First-principles data

Formula, System, Functional, Remark, Change in s-orbital occupation in the atomic sphere relative to the same atom in the defect-free structure
InGaZnO4 in the amorphous state, "In atom (with a share of the trapped electrons; neighbours O at 2.11, 2.18, 2.18 and 2.46 Å; nearest metal In at 2.84 Å; 4.25 Å from the defect) at interstitial H (charge -1; as a hydroxyl; nearest metals Zn at 2.4 Å, Zn at 2.5 Å, In at 2.6 Å, Zn at 3.0 Å and Ga at 3.4 Å)", DFT-r2SCAN, "a learned potential made the glass; metals trap two of the electrons, and in HSE06 such forms are almost never as stable as charge +1", 0.13